| crystal | symmetry | method | result |
|---|---|---|---|
| BaCa2MgRh | P4/mmm | DFT (r2SCAN) | mean Bader effective charge QB of Ba 0.76 e; mean Bader effective charge QB of Ca 1.10 e; mean Bader effective charge QB of Mg 0.87 e; mean Bader effective charge QB of Rh -3.79 e |
| Lu2(CN2)3 | #167 | DFT (r2SCAN) | mean Bader effective charge QB of Lu 2.21 e; mean Bader effective charge QB of C 1.83 e; mean Bader effective charge QB of N -1.65 e |
| Sc3Mg3Co | #227 | DFT (r2SCAN) | mean Bader effective charge QB of Sc 1.29 e; mean Bader effective charge QB of Mg -0.32 e; mean Bader effective charge QB of Co -2.93 e |
| Rb4LiMn3Br12 | #229 | r²SCAN+U+rVV10 | mean Bader effective charge QB of Rb 0.87 e; mean Bader effective charge QB of Li 0.91 e; mean Bader effective charge QB of Mn 1.39 e; mean Bader effective charge QB of Br -0.72 e |
| RaAl2(CO3)2(OH)4·3H2O | #2 | r²SCAN+rVV10 | mean Bader effective charge QB of Ra 1.73 e; mean Bader effective charge QB of Al 2.60 e; mean Bader effective charge QB of H 0.63 e; mean Bader effective charge QB of C 2.36 e; mean Bader effective charge QB of O -1.38 e |
| Pb2O3 | #167 | DFT (r2SCAN) | mean Bader effective charge QB of Pb 1.78 e; mean Bader effective charge QB of O -1.18 e |
| Y3Rh7P4 | #12 | DFT (r2SCAN) | mean Bader effective charge QB of Y 1.76 e; mean Bader effective charge QB of Rh -0.45 e; mean Bader effective charge QB of P -0.52 e |
| K3Li2ZnF8 | C2/m | DFT (r2SCAN) | mean Bader effective charge QB of K 0.90 e; mean Bader effective charge QB of Li 0.90 e; mean Bader effective charge QB of Zn 1.51 e; mean Bader effective charge QB of F -0.75 e |
| Ca2Pd2Sn3 | #12 | DFT (r2SCAN) | mean Bader effective charge QB of Ca 1.38 e; mean Bader effective charge QB of Pd -1.03 e; mean Bader effective charge QB of Sn -0.23 e |
| RbHg3Cl7 | C2/m | r²SCAN+rVV10 | mean Bader effective charge QB of Rb 0.88 e; mean Bader effective charge QB of Hg 0.91 e; mean Bader effective charge QB of Cl -0.51 e |
| In3HfI7 | #8 | r²SCAN+rVV10 | mean Bader effective charge QB of In 0.66 e; mean Bader effective charge QB of Hf 2.06 e; mean Bader effective charge QB of I -0.57 e |
| Ca2BiAs2 | #127 | r²SCAN+rVV10 | mean Bader effective charge QB of Ca 1.41 e; mean Bader effective charge QB of Bi 0.09 e; mean Bader effective charge QB of As -1.45 e |
| Li2HgPdBr6 | #1 | r²SCAN+rVV10 | mean Bader effective charge QB of Li 0.91 e; mean Bader effective charge QB of Hg 0.71 e; mean Bader effective charge QB of Pd 0.50 e; mean Bader effective charge QB of Br -0.51 e |
| K2TlVCl6 | #2 | r²SCAN+U+rVV10 | mean Bader effective charge QB of K 0.88 e; mean Bader effective charge QB of Tl 0.75 e; mean Bader effective charge QB of V 1.79 e; mean Bader effective charge QB of Cl -0.72 e |
| NiCo2MnTe6 | #146 | DFT (r2SCAN) | mean Bader effective charge QB of Ni 0.17 e; mean Bader effective charge QB of Co 0.26 e; mean Bader effective charge QB of Mn 0.84 e; mean Bader effective charge QB of Te -0.26 e |
| Sr2CoTeO6 | #2 | r²SCAN+U | mean Bader effective charge QB of Sr 1.64 e; mean Bader effective charge QB of Co 1.46 e; mean Bader effective charge QB of Te 3.41 e; mean Bader effective charge QB of O -1.36 e |